| crystal | symmetry | case | functional | result |
|---|---|---|---|---|
| W₃B₂ | P4/mbm | P-for-B substitution, 1 of 12 replaced | GGA-PBEsol | density of states N(E) averaged over approximately EF ± 0.4 eV 0.467 states/eV per atom |
| WRu₃CoSi₅ | P4mm | - | GGA-PBEsol | density of states N(E) averaged over approximately EF ± 0.4 eV 0.471 states/eV per atom |
| PtRh₄ | I4/m | - | HSE12s | density of states N(E) averaged over approximately EF ± 0.4 eV 0.991 states/eV per atom |
| Ca₃Pt₆PdB₂ | C2/m | Al-for-Pt substitution, 1 of 18 replaced | r2SCAN+rVV10+SOC | density of states N(E) averaged over approximately EF ± 0.4 eV 0.288 states/eV per atom |
| C49 hafnium disilicide | Cmcm | Pb-for-Si substitution (next to 4 Hf and 4 Si), Pb doping level: 25% | GGA-PBEsol | density of states N(E) averaged over approximately EF ± 0.4 eV 0.303 states/eV per atom |
| TaVGe | P4/nmm | - | GGA-PBEsol | density of states N(E) averaged over approximately EF ± 0.4 eV 0.580 states/eV per atom |
| Mn₂Ga | I4/mmm | - | TPSS | density of states N(E) averaged over approximately EF ± 0.4 eV 0.950 states/eV per atom |
| ZrTe₂ (zirconium ditelluride) | P6₃mc | - | r2SCAN+D3(BJ) | density of states N(E) averaged over approximately EF ± 0.4 eV 0.237 states/eV per atom |
| CoNiW₂P₄ | P3̄m1 | neutral Ni monovacancy, 32-atom supercell | r²SCAN | density of states N(E) averaged over approximately EF ± 0.4 eV 0.328 states/eV per atom |
| Mo₃B₂ | P4/mbm | Ga-for-Mo substitution (6-fold site), 1 of 18 replaced | r²SCAN | density of states N(E) averaged over approximately EF ± 0.4 eV 0.467 states/eV per atom |
| ZrCoZn | P31m | - | r2SCAN+rVV10 | density of states N(E) averaged over approximately EF ± 0.4 eV 0.824 states/eV per atom |
| Zr₂MoAu | P4/mmm | neutral Mo monovacancy, 32-atom supercell | r2SCAN+SOC | density of states N(E) averaged over approximately EF ± 0.4 eV 0.762 states/eV per atom |
| Mo3RuC2N2 | P-3m1 | W substituting for Mo (next to 3 C and 3 N), 1 in 12 | GGA-PBEsol | density of states N(E) averaged over approximately EF ± 0.4 eV 0.558 states/eV per atom |
| MnTe₂ (manganese ditelluride) | P3̄m1 | Fe-for-Mn substitution, 1 of 9 replaced | r2SCAN+rVV10 | density of states N(E) averaged over approximately EF ± 0.4 eV 0.475 states/eV per atom; near-EF spin polarization 33.01 %; net μ_spin per cell 27.38 μ_B; maximum local spin moment 3.679 μ_B |
| Al2AsSb | R-3m | - | r²SCAN | density of states N(E) averaged over approximately EF ± 0.4 eV 0.329 states/eV per atom |
| GeSi₂C₂Sn | Pmm2 | - | r²SCAN | density of states N(E) averaged over approximately EF ± 0.4 eV 0.151 states/eV per atom |